Q: What does r2SCAN with half a core hole give for an O atom (neighbours Zn at 2.00 Å (which has 4 O), In at 2.15 Å (6 O), In at 2.16 Å (6 O), In at 2.20 Å (6 O)) in amorphous InGaZnO4 (defect-free, quenched sample 2, 1 eV broadening, energy scale calibrated to ZnO's measured peak) (remark: not checked against measurements; a learned potential made the glass)?
A: The O K-edge XAS peak cross-section (1st of 4 peaks) is 1.00 Mb, the cross section at the 2nd of 4 maxima in the O K-edge NEXAFS is 0.84 Mb, the O K-edge NEXAFS cross section at the 3rd of 4 maxima is 0.87 Mb and the σ<sub>abs</sub> at the 4th of 4 O K-edge maxima is 1.00 Mb.